Simulation summary

We ran ωB97M-V/SMD//B3LYP-D4 on the Si–N bond-breaking reaction between H3PO4 and SiF3-NHSiH3 (silicon nitride in the cluster approximation) under aqueous conditions (microsolvated by 2 extra waters, 1 mol/L etchant, associative route) (remark: this method missed its lab check; the change with temperature is unreliable; rough, as its top isn't a saddle; ωB97M-V's Si-N barriers are far below those from measured etch rates) and found that its Gibbs free energy of activation ΔG‡ at 80 °C for the greatest climb from the reactants or any previously reached minimum (whether or not on the path) is 45.4 kJ/mol, its log10 of the per-bond transition state theory rate in s⁻¹ at 80 °C in 1 M etchant is 6.1, its Gibbs free energy of activation ΔG‡ at 160 °C for the greatest climb from the reactants or any previously reached minimum (whether or not on the path) is 51.7 kJ/mol and its log10 of the per-bond transition state theory rate in s⁻¹ at 160 °C in 1 M etchant is 6.7.